formula & system & theory & remark & enthalpy at 298 K relative to the separated reactants [kJ/mol] \\
\hline
reactant complex of the gas-phase protolysis Ru(Me-amd)2(CO)2 + HCOOH → Ru(Me-amd)(HCOO)(CO)2 + HMe-amd & singlet; HMe-amd: N,N'-dimethylacetamidine, Me-amd: N,N'-dimethylacetamidinate & r²SCAN-D4//ωB97X-D3(BJ) & not checked against measurements & -49.8 \\
reactant complex (RC) of WOCl$_{4}$ + CH$_{3}$CH(CH$_{3}$)OH → WO(CH$_{3}$CH(CH$_{3}$)O)Cl$_{3}$ + HCl, a gas-phase protolysis & S = 0 & PW6B95-D3(BJ)//ωB97X-D3(BJ) & not checked against measurements & -77.7 \\
prereaction complex for gas-phase formation of Sn(NH$_{2}$)$_{3}$Cl and HCl from Sn(NH$_{2}$)$_{2}$Cl$_{2}$ and NH$_{3}$ by protonolysis & S = 0 & PW6B95-D3(BJ)//ωB97X-D3(BJ) & not checked against measurements & -42.6 \\
the reactant complex of the gas-phase protolysis MoCl3F + HF → MoCl2F2 + HCl & triplet & r²SCAN-D4//ωB97X-D3(BJ) & not checked against measurements & -33.0 \\
gas-phase WO$_{2}$Cl$_{2}$···Ga(CH$_{3}$)$_{3}$ adduct formed prior to ligand exchange to WO$_{2}$(CH$_{3}$)Cl and Ga(CH$_{3}$)$_{2}$Cl & S = 0 & PBE0-D3(BJ)//ωB97X-D3(BJ) & not checked against measurements & -20.1 \\
gas-phase NiCl$_{2}$···SiH$_{2}$Cl$_{2}$ adduct formed prior to ligand exchange to NiHCl and SiHCl$_{3}$ & in the S = 1 spin state & PBE0-D3(BJ)//ωB97X-D3(BJ) & not checked against measurements & -41.9 \\
product complex of the gas-phase ligand exchange PtH2(CH3)Cp + AlH3 → PtH3Cp + AlH2(CH3) & S = 0 & PBE0-D3(BJ)//ωB97X-D3(BJ) & not checked against measurements & -125.2 \\
prereaction complex for gas-phase formation of Rh(CH$_{3}$O)$_{3}$F$_{3}$ and HF from Rh(CH$_{3}$O)$_{2}$F$_{4}$ and CH$_{3}$OH by protonolysis & quartet electronic state & r²SCAN-D4//ωB97X-D3(BJ) & not checked against measurements & -30.1 \\
prereaction complex for gas-phase formation of BCl$_{2}$OCH$_{2}$CH$_{3}$ and HCl from BCl$_{3}$ and CH$_{3}$CH$_{2}$OH by protonolysis & S = 0 & PBE0-D3(BJ)//ωB97X-D3(BJ) & not checked against measurements & -54.1 \\
the product complex of the gas-phase protolysis InCp + HI → InI + CpH & singlet & ωB97M-V//ωB97X-D3(BJ) & not checked against measurements & -77.1 \\
the product complex of the gas-phase ligand exchange Ta(CH3)2I3 + Al(CH3)3 → Ta(CH3)3I2 + Al(CH3)2I & singlet & PBE0-D3(BJ)//ωB97X-D3(BJ) & not checked against measurements & -72.1 \\
the product complex of the gas-phase reaction Hf(MeCp)2(CH3)2 + SiH(NH2)3 → HfH(MeCp)2(CH3) + Si(CH3)(NH2)3 & singlet; second reactant: a molecular model of a hydride on nitride; surface modeled: silicon nitride & PW6B95-D3(BJ)//ωB97X-D3(BJ) & not checked against measurements & -59.8 \\
reactant complex (RC) for Al(N(CH$_{3}$)$_{2}$)3 + Cl → Al(CH$_{3}$NCH$_{2}$)(N(CH$_{3}$)$_{2}$)2 + HCl, a gas-phase abstraction & S = 1/2 & PBE0-D3(BJ)//ωB97X-D3(BJ) & not checked against measurements & -284.0 \\
product complex of the gas-phase reaction Ta(N(CH3)2)5 + SiH3OH → Ta(N(CH3)2)4(OSiH3) + HN(CH3)2 & singlet; second reactant: a molecular model of a lone silanol, in its smallest model; surface modeled: silica & ωB97M-V//ωB97X-D3(BJ) & not checked against measurements & -141.7 \\
the reactant complex of the gas-phase protolysis HfI4 + PH3 → Hf(PH2)I3 + HI & singlet & PBE0-D3(BJ)//ωB97X-D3(BJ) & not checked against measurements & -55.7 \\
the reactant complex of the gas-phase ligand exchange MoBr4 + SiH2I2 → MoBr3I + SiH2BrI & triplet & r²SCAN-D4//ωB97X-D3(BJ) & not checked against measurements & -3.7 \\
intermediate minimum on the potential energy surface for the gas-phase ligand exchange TaH$_{2}$I$_{3}$ + BH$_{3}$ → TaH$_{3}$I$_{2}$ + BH$_{2}$I & S = 0, new bonds formed and old bonds not yet broken & ωB97M-V//ωB97X-D3(BJ) & not checked against measurements & -103.7 \\
the reactant complex of the gas-phase protolysis RuF5 + (CH3)3CNH2 → Ru((CH3)3CNH)F4 + HF & quartet & ωB97M-V//ωB97X-D3(BJ) & not checked against measurements & -239.3 \\
pre-reactive complex of the abstraction RhH(CO)$_{4}$ + O → Rh(CO)$_{4}$ + OH in the gas phase & in the S = 1 spin state & ωB97M-V//ωB97X-D3(BJ) & not checked against measurements & -45.6 \\
prereaction complex for gas-phase formation of InBrF$_{2}$ and HF from InF$_{3}$ and HBr by protonolysis & S = 0 & PBE0-D3(BJ)//ωB97X-D3(BJ) & not checked against measurements & -48.8 \\
intermediate of the gas-phase ligand exchange Cu(hfac)(cod) + BH3 → CuH(cod) + BH2OC(CF3)(CHC(CF3)(O)) & singlet, with both the old and the new bonds; cod: 1,5-cyclooctadiene, hfac: hexafluoroacetylacetonate & r²SCAN-D4//ωB97X-D3(BJ) & not checked against measurements & -86.8 \\
the reactant complex of the gas-phase protolysis RhF5I + HI → RhF4I2 + HF & doublet & ωB97M-V//ωB97X-D3(BJ) & not checked against measurements; spin-contaminated; a ground state's spin is unsure & -84.8 \\
the reactant complex of the gas-phase oxidative addition NiCl2 + HI → NiHCl2I & triplet & PW6B95-D3(BJ)//ωB97X-D3(BJ) & not checked against measurements & -42.7 \\
product complex of the gas-phase ligand exchange AlHCl2 + AlH3 → AlH2Cl + AlH2Cl & S = 0 & PW6B95-D3(BJ)//ωB97X-D3(BJ) & not checked against measurements & -130.8 \\
product complex of the gas-phase abstraction Ir(Me-amd)(CO)2 + O → Ir(CH3NC(CH2)NCH3)(CO)2 + OH & triplet; Me-amd: N,N'-dimethylacetamidinate & r²SCAN-D4//ωB97X-D3(BJ) & not checked against measurements & -181.6 \\
intermediate minimum on the potential energy surface for the gas-phase ligand exchange ReCl$_{5}$ + AlH(CH$_{3}$)$_{2}$ → ReHCl$_{4}$ + Al(CH$_{3}$)$_{2}$Cl & triplet, with both the old and the new bonds, off the path & ωB97M-V//ωB97X-D3(BJ) & not checked against measurements; strong spin-orbit coupling is left out & -164.8 \\
an intermediate of the gas-phase ligand exchange Ti(CH3)CpCl2 + Al(CH3)3 → Ti(CH3)2CpCl + Al(CH3)2Cl & singlet, with both the old and the new bonds & r²SCAN-D4//ωB97X-D3(BJ) & not checked against measurements & -17.2 \\
intermediate in the gas-phase reaction MoOF$_{4}$ + Si(OSiH$_{3}$)$_{3}$ → MoF$_{4}$ + Si(O)(OSiH$_{3}$)$_{3}$ & doublet, with both the old and the new bonds; second reactant: a molecular model of an E′ centre, which is a threefold Si with an unpaired electron; surface modeled: silica & PW6B95-D3(BJ)//ωB97X-D3(BJ) & not checked against measurements & -299.6 \\
intermediate minimum on the potential energy surface for the gas-phase ligand exchange SnCl$_{2}$ + AlI$_{3}$ → SnClI + AlClI$_{2}$ & S = 0, new bonds formed and old bonds not yet broken & ωB97M-V//ωB97X-D3(BJ) & not checked against measurements & -121.4 \\
the product complex of the gas-phase ligand exchange Nb(CH3)2F3 + Al(CH3)3 → Nb(CH3)3F2 + Al(CH3)2F & singlet & r²SCAN-D4//ωB97X-D3(BJ) & not checked against measurements & -128.3 \\
product complex of the gas-phase ligand exchange Zr(N(CH3)2)4 + Si2H6 → ZrH(N(CH3)2)3 + CH3N(CH3)SiH2SiH3 & S = 0 & r²SCAN-D4//ωB97X-D3(BJ) & not checked against measurements & 3.7 \\
prereaction complex for gas-phase formation of VO(NH$_{2}$NH)Cl$_{2}$ and HCl from VOCl$_{3}$ and N$_{2}$H$_{4}$ by protonolysis & S = 0 & ωB97M-V//ωB97X-D3(BJ) & not checked against measurements & -70.3 \\